Calculated properties

amorphous SiO2 surface with an OH density of 4.1 nm⁻², reaction O-H* + Ru(tmm)(CO)3 → O-Ru(CO)3(tmm·H)* (Ru(tmm)(CO)3 = tricarbonyl(trimethylenemethane)ruthenium) at a full inhibitor layer of 2,2,6,6-tetramethyl-3,5-heptanedione (enol) (bound by Hthd + OH* → C11H19O2* + H2O; 1.4 per nm²), less one molecule per cell,, 1.45 nm² cell, gas at 10 Pa by transition-state theory on rev-vdW-DF2//r2SCAN+rVV10 (remark: not checked against measurements; one patch of a glass that a learned potential made; the slab has a lower form; with estimated vibrations) => Arrhenius activation energy Ea with the adsorbed state as initial state, T = 250 °C 0.95 eV, log k (base 10, k in s⁻¹) for the surface reaction from the adsorbed state at 250 °C 2.9, log10 of the reverse rate constant in s⁻¹ at 250 °C 2.9, log10 of the forward turnover frequency in s⁻¹ at 250 °C, neglecting the reverse reaction -4.8
amorphous Si3N4 with surface densities of 4.3 NH2 and 4.3 NH per nm², reaction N-H* + HfCp2Me2 → N-Hf(C5H5)2Me* + CH4 (HfCp2Me2 = bis(cyclopentadienyl)dimethylhafnium), 1.16 nm² cell, gas at 10 Pa by transition-state theory on optB88-vdW//r2SCAN+rVV10 (remark: r2SCAN+rVV10 missed its lab check on sticking probabilities; its edge-sharing tetrahedra may be unusually reactive; one patch of a glass that a learned potential made; the slab has a lower form) => Arrhenius activation energy Ea with the adsorbed state as initial state, T = 250 °C 0.88 eV, log k (base 10, k in s⁻¹) for the surface reaction from the adsorbed state at 250 °C 2.3, log10 of the reverse rate constant in s⁻¹ at 250 °C -9.5, base-10 logarithm of the reactive sticking coefficient, 250 °C -7.0
amorphous Al2O3 surface with an OH density of 7.2 nm⁻², reaction C2H3O2* + H2O → AcOH + OH* at a full inhibitor layer of acetic acid (bound by AcOH + OH* → C2H3O2* + H2O; 5.4 per nm²), 1.11 nm² cell, gas at 10 Pa by transition-state theory on ωB97M-V//r2SCAN+rVV10 (remark: r2SCAN+rVV10 missed its lab check on layers' densities and losses; a higher saddle may lie on the way; one patch of a glass that a learned potential made; the slab has a lower form; the top comes before the co-reactant splits; with estimated vibrations) => Arrhenius activation energy Ea with the adsorbed state as initial state, T = 250 °C 1.43 eV, log k (base 10, k in s⁻¹) for the surface reaction from the adsorbed state at 250 °C -0.6, log10 of the reverse rate constant in s⁻¹ at 250 °C 12.2, base-10 logarithm of the reactive sticking coefficient, 250 °C -9.9
bare W(110), reaction APTES → C9H22NO3Si* + H* (by C-H scission; APTES = (3-aminopropyl)triethoxysilane), 1.13 nm² cell, gas at 10 Pa by transition-state theory on optB88-vdW//r2SCAN+rVV10 (remark: r2SCAN+rVV10 missed its lab check on sticking probabilities; with estimated vibrations) => Arrhenius activation energy Ea with the adsorbed state as initial state, T = 250 °C 0.39 eV, log k (base 10, k in s⁻¹) for the surface reaction from the adsorbed state at 250 °C 9.0, log10 of the reverse rate constant in s⁻¹ at 250 °C 3.4, base-10 logarithm of the reactive sticking coefficient, 250 °C 0.0
bare Ru(0001), reaction IMe → C5H7N2* + H* (by C-H scission; IMe = 1,3-dimethylimidazol-2-ylidene), 1.01 nm² cell, gas at 10 Pa by transition-state theory on rev-vdW-DF2//r2SCAN+rVV10 (remark: this method missed its lab check on sticking probabilities) => Arrhenius activation energy Ea with the adsorbed state as initial state, T = 250 °C 0.60 eV, log k (base 10, k in s⁻¹) for the surface reaction from the adsorbed state at 250 °C 8.6, log10 of the reverse rate constant in s⁻¹ at 250 °C 4.5, base-10 logarithm of the reactive sticking coefficient, 250 °C 0.0
amorphous HfO2 surface with an OH density of 6.7 nm⁻², reaction O-H* + HfCp2Me2 → O-Hf(C5H5)2Me* + CH4 (HfCp2Me2 = bis(cyclopentadienyl)dimethylhafnium) at a full inhibitor layer of (dimethylamino)trimethylsilane (bound by SiMe3(NMe2) + H* → SiC3H9* + C2H7N; 2.5 per nm²), 1.19 nm² cell, gas at 10 Pa by transition-state theory on rev-vdW-DF2//r2SCAN+rVV10 (remark: not checked against measurements; one patch of a glass that a learned potential made; with estimated vibrations) => Arrhenius activation energy Ea with the adsorbed state as initial state, T = 250 °C 2.13 eV, log k (base 10, k in s⁻¹) for the surface reaction from the adsorbed state at 250 °C -9.3, log10 of the reverse rate constant in s⁻¹ at 250 °C -11.0, EA (Arrhenius) for volatile product desorption at 250 °C 0.03 eV, log10 k in s⁻¹ for the product desorption step at 250 °C 12.7, base-10 logarithm of the reactive sticking coefficient, 250 °C -21.9